* ordered Na0.5Li0.5TlCl4 (space group I-4, tetragonal): r²SCAN+rVV10 energy spacing of the two uppermost valence bands 0.00 eV
* K6AuCl5 (space group C2/m, monoclinic): r²SCAN+rVV10 energy spacing of the two uppermost valence bands 0.75 eV
* NaPF6·H2O (space group Pnna, orthorhombic): r2SCAN meta-GGA energy spacing of the two uppermost valence bands 0.00 eV
* Sn(BF4)2 (stannous fluoroborate) (space group C2/m, monoclinic): r²SCAN+rVV10 energy spacing of the two uppermost valence bands 1.46 eV
* CaZrO3 (calcium zirconate) (space group Pbam, orthorhombic): r2SCAN meta-GGA energy spacing of the two uppermost valence bands 0.00 eV
* NaTlCa2Br6 (space group R3, rhombohedral): r²SCAN+rVV10 energy spacing of the two uppermost valence bands 0.59 eV
* Ge3Sb2O9 (space group P63/m, hexagonal): r²SCAN+rVV10 energy spacing of the two uppermost valence bands 0.40 eV
* C18H13Br2Cl (space group C2, monoclinic): r²SCAN+rVV10 energy spacing of the two uppermost valence bands 0.01 eV
* Cs2SnAs2S6 (space group P-3m1): r²SCAN+rVV10 energy spacing of the two uppermost valence bands 0.28 eV
* KCdClF2 (space group P4/mmm, tetragonal): r2SCAN meta-GGA energy spacing of the two uppermost valence bands 0.00 eV
* C12H8F3N3O (space group P-1, triclinic): r²SCAN+rVV10 energy spacing of the two uppermost valence bands 0.12 eV
* Ca4P2Se (space group Fd-3m, cubic): r²SCAN+rVV10 energy spacing of the two uppermost valence bands 0.00 eV
* In3AsS3 (space group Cm, monoclinic): r²SCAN+rVV10 energy spacing of the two uppermost valence bands 0.64 eV
* C15H23AlSi (space group P-1, triclinic): r²SCAN+rVV10 energy spacing of the two uppermost valence bands 0.06 eV
* Rb5NdO4 (space group Pmmn, orthorhombic): r²SCAN+rVV10 energy spacing of the two uppermost valence bands 0.03 eV
* Cu2MgSnTe4 (space group Pmn21, orthorhombic): r²SCAN+rVV10 energy spacing of the two uppermost valence bands 0.00 eV
* Rb4CdF6 (space group R-3c): r2SCAN meta-GGA energy spacing of the two uppermost valence bands 0.00 eV
* ZrP2O6F2 (space group P-3m1, trigonal): r²SCAN+rVV10 energy spacing of the two uppermost valence bands 0.36 eV
* TlYHgF6 (space group P312, trigonal): r2SCAN meta-GGA energy spacing of the two uppermost valence bands 0.89 eV
* FrGaSeS (space group P-1): r²SCAN+rVV10 energy spacing of the two uppermost valence bands 0.01 eV
* Fr2PbF4 (space group I4/mmm, tetragonal): r2SCAN meta-GGA energy spacing of the two uppermost valence bands 2.44 eV
* K3Au3As2 (space group R-3m): r²SCAN+rVV10 energy spacing of the two uppermost valence bands 0.00 eV
* CsBaNbS4 (space group P21/m): r²SCAN+rVV10 energy spacing of the two uppermost valence bands 0.03 eV
* SrCaAs2O7 (space group P-1): r2SCAN meta-GGA energy spacing of the two uppermost valence bands 0.01 eV
* Sc2TeSe2 (space group Immm, orthorhombic): r²SCAN+rVV10 energy spacing of the two uppermost valence bands 0.17 eV
* Bi2WO6 (bismuth tungstate) (space group C2/m, monoclinic): r2SCAN meta-GGA energy spacing of the two uppermost valence bands 0.03 eV
* Tl6PoO6 (space group R-3, rhombohedral): r2SCAN meta-GGA energy spacing of the two uppermost valence bands 0.00 eV
* RbSbSeO6 (space group P312): r2SCAN meta-GGA energy spacing of the two uppermost valence bands 0.00 eV
* Rb2CaSn2S4 (space group C2/m): r²SCAN+rVV10 energy spacing of the two uppermost valence bands 1.54 eV
* C16H13N3O3 (space group R3, rhombohedral): r²SCAN+rVV10 energy spacing of the two uppermost valence bands 0.01 eV
* CdAl4S7 (space group Pmn21, orthorhombic): r²SCAN+rVV10 energy spacing of the two uppermost valence bands 0.00 eV
* Sr6GaN5 (space group P63/mcm, hexagonal): r2SCAN meta-GGA energy spacing of the two uppermost valence bands 0.00 eV